Computed values

According to r²SCAN+rVV10, TiSe3 (P2_1/m) has a calculated VBM–CBM gap of 0.18 eV. At the the RPA on formation and cohesion (on r²SCAN's orbitals) level, SrLaIn4 (Imm2) (remark: from fcc In) shows a random-phase-approximation (RPA) formation energy of -0.51 eV atom⁻¹. At the r²SCAN+U level, AlMo2(BO3)3 (P-3) shows a shear modulus of 103 GPa and a Young modulus of 265 GPa. According to r²SCAN+rVV10, RuBiLaO5 (P2/m) has a maximum local magnetic moment of 0.79 μB, a saturation magnetization of 0.00 T and an E(lowest non-FM order) − E(FM) of -138 meV per magnetic atom. As measured, Ta2O5 (rhombic) has a cohesive energy of 7.1745 eV per atom (0 K). As measured, Ta2O5 (α, tetragonal) has a density of 8.53 g/cm³ (X-ray). At the r²SCAN+rVV10 level, lambda-Ta2O5 (Pbam) shows a calculated density of 8.58 g/cm3 and a cohesion energy of 7.52 eV atom⁻¹. According to r²SCAN+U, NbCrYO6 (Pc) has a V/N of 11.3 Å³/atom. According to r²SCAN, Al4CoY (Cmcm) has a shear modulus of 67 GPa and a Young modulus of 164 GPa. In experiments on NiCo (Fm-3m), the saturation moment per atom is 1.2 μB (extrapolated to 0 K and infinite field, magnetic induction). At the r²SCAN level, NiCo (R-3m) shows a net spin moment of 1.27 μB/atom.